DFT results

NdTeF [P4/nmm, #129] | r2SCAN | second-order elastic constant C11 125 GPa | second-order elastic constant C12 58.4 GPa | second-order elastic constant C13 57.1 GPa | second-order elastic constant C33 93.4 GPa | second-order elastic constant C44 47.2 GPa | second-order elastic constant C66 59.4 GPa
CaPt2InSn [P2_1/m, #11] | r2SCAN | second-order elastic constant C46 -6.2 GPa
CaMg5In6 [Immm, #71] | r2SCAN | second-order elastic constant C44 20.4 GPa | second-order elastic constant C55 23.9 GPa | second-order elastic constant C66 18.7 GPa
MgSi [Cmcm, #63] | r2SCAN (remark: elastically unstable) | second-order elastic constant C44 12.1 GPa | second-order elastic constant C55 4.1 GPa | second-order elastic constant C66 -2.0 GPa
C8H6AgN3O2 [P21/c] | r2SCAN+rVV10 | second-order elastic constant C44 13.3 GPa | second-order elastic constant C55 12.0 GPa | second-order elastic constant C66 3.5 GPa | second-order elastic constant C15 -2.5 GPa | second-order elastic constant C25 -3.6 GPa | second-order elastic constant C35 -9.0 GPa
V12AlSn3 [Pmmm, #47] | r2SCAN | second-order elastic constant C11 239 GPa | second-order elastic constant C12 62.8 GPa | second-order elastic constant C13 57.1 GPa | second-order elastic constant C22 230 GPa | second-order elastic constant C23 56.1 GPa | second-order elastic constant C33 228 GPa
Sc4Ru2RhIn [R-3m, #166] | r2SCAN | second-order elastic constant C11 186 GPa | second-order elastic constant C12 109 GPa | second-order elastic constant C13 92.9 GPa | second-order elastic constant C33 193 GPa | second-order elastic constant C44 47.5 GPa | second-order elastic constant C14 -10.5 GPa
La6SiAs2S3 [C2/m] | r2SCAN+rVV10 | second-order elastic constant C46 -10.0 GPa
MgInF5 [C2/c, #15] | r2SCAN | second-order elastic constant C11 201 GPa | second-order elastic constant C12 32.2 GPa | second-order elastic constant C13 61.5 GPa | second-order elastic constant C22 170 GPa | second-order elastic constant C23 71.7 GPa | second-order elastic constant C33 148 GPa
Cu4Zn4Ga [I4/mmm] | r2SCAN | second-order elastic constant C11 209 GPa | second-order elastic constant C12 61.9 GPa | second-order elastic constant C13 106 GPa | second-order elastic constant C33 164 GPa | second-order elastic constant C44 72.1 GPa | second-order elastic constant C66 15.8 GPa
La5CS4 [I4/m] | r2SCAN | second-order elastic constant C16 23.4 GPa
C6H7N3OS [P-1, #2] | r2SCAN+rVV10 | second-order elastic constant C11 17.6 GPa | second-order elastic constant C12 12.3 GPa | second-order elastic constant C13 6.8 GPa | second-order elastic constant C22 100 GPa | second-order elastic constant C23 15.5 GPa | second-order elastic constant C33 30.6 GPa